First-principles data

AlAs (space group #216), compressed along the [111] axis, cell otherwise free to relax by RPBE (remark: past the first instability in r2SCAN) => true stress in compression at 20% strain 20.5 GPa, true stress in compression at 21% strain 20.7 GPa, true stress in compression at 21.5% strain 20.7 GPa, true stress in compression at 22% strain 20.7 GPa, true stress in compression at 22.5% strain 20.4 GPa, true stress in compression at 23% strain 20.4 GPa
Rh (space group #225), free-standing 1.21 nm thick (110) film, 9-atomic-layer slab, ordered F adsorption on the top side at a coverage of 9.8 × 10¹⁴ atoms/cm², conduction along [001] at 300 K by PBEsol on rescaled r2SCAN geometries (remark: not checked against measurements; functionals differ widely on its moments) => ballistic conductance per unit width G/W 17.5 G₀/nm, ballistic conductance per unit area 1.13 ×10¹⁵ S/m², bulk-normalized ballistic conductance per area 0.471, (σ/τ)/(σ/τ)_bulk at equal constant τ 0.197, G$_{bal}$/G$_{bal}$,clean along the same crystal direction 0.696